zinc-blende GaP (F-43m), Te on P's site next to interstitial H, charge 0, C3v symmetry; RPBE at r2SCAN's lattice (remark: the cell may be too small); bond length H-Ga (at the defect, 64-site cell, one k-point): 1.641 Å